DFT results

Crystal  Case  Functional  Remark  Result
pristine iridium (111) substrate  Cl atom (in Cl3MoO; bonded to Mo) of reacted MoOCl4 (split into Cl3MoO (on Ir) and Cl (on Ir)), adsorbed at a surface density of 0.98 × 10¹⁴ per cm²  r2SCAN on r2SCAN+rVV10 geometries  other products may be lower; a charge-transfer final state, so the main line may lie higher  net Bader charge of the core-ionized chlorine atom, core-hole charge included 0.04 e; adsorbate's uptake of Bader electrons in response to core ionisation (overstates the charge transfer) 0.82
pristine ruthenium (0001) substrate  Cl atom (bonded to 3 Ru of the surface; one of 2 alike) of the adsorbed product of the step MoCl4* → MoCl3* + Cl* (earlier: MoCl5 dissociates at its bond to Cl), adsorbed at a surface density of 0.99 × 10¹⁴ per cm²  r2SCAN on r2SCAN+rVV10 geometries  the product may have lower forms  ground-state Bader charge of Cl -0.47 e; net Bader charge of the core-ionized chlorine atom, core-hole charge included -0.02 e; adsorbate's uptake of Bader electrons in response to core ionisation (overstates the charge transfer) 0.65; spread of the Cl 2p3/2 initial-state shifts across like atoms (highest minus lowest) 0.29 eV
Si(100)-(2×1):H with H–Si–Si–H dimers  Cl atom (in Cl3Ga; bonded to Ga; one of 2 alike) of reacted GaCl3 (inserted into a surface Si-Si bond), adsorbed at a surface density of 0.85 × 10¹⁴ per cm²  r2SCAN on r2SCAN+rVV10 geometries  other products may be lower  ground-state Bader charge of Cl -0.58 e; net Bader charge of the core-ionized chlorine atom, core-hole charge included 0.10 e; adsorbate's uptake of Bader electrons in response to core ionisation (overstates the charge transfer) 0.38
α-cristobalite SiO2(101) with 4.9 single silanols per nm²  Cl atom (in Cl2Hf; bonded to Hf; one of 2 alike) of the adsorbed product of the step O-H* + O-HfCl3* → (O)2HfCl2* + HCl (earlier: HfCl4 binds at O-H and loses Cl as HCl), coverage 0.61 per nm²  r2SCAN on r2SCAN+rVV10 geometries  the product may have lower forms  ground-state Bader charge of Cl -0.59 e; net Bader charge of the core-ionized chlorine atom, core-hole charge included 0.13 e; adsorbate's uptake of Bader electrons in response to core ionisation (overstates the charge transfer) 0.20; spread of the Cl 2p3/2 initial-state shifts across like atoms (highest minus lowest) 0.34 eV